isolated slab with 6 metal-atom layers built from bulk P42/nmc HfO₂ in the (101) orientation, indexed to lattice parameters 3.6, 3.6 and 5.2 Å, clean slab, each 45 Å² surface cell containing 1 O vacancy and 2 La on second-cation-layer Hf sites | PBEsol on r2SCAN+rVV10 geometries (remark: the same calculation in r2SCAN+rVV10 missed its lab check; the doped film is only metastable; includes the doped film's leaving its phase with the dopants in the middle) | energy change on moving La from the middle of the film to the given site (negative if favorable): 0.114 eV per La
isolated slab with 6 metal-atom layers built from bulk P42/nmc Hf₀.₅Zr₀.₅O₂ in the (101) orientation, indexed on a 3.6 × 3.6 × 5.2 Å cell, Hf and Zr in alternate planes, bare, doped with 2 La for Hf and 1 O vacancy per 45 Å² cell, dopants in the outermost cation layer | r2SCAN on r2SCAN+rVV10 geometries (remark: the same calculation in r2SCAN+rVV10 missed its lab check; the doped film is only metastable; includes the doped film's leaving its phase with the dopants in the middle) | energy change on moving La from the middle of the film to the given site (negative if favorable): -0.671 eV per La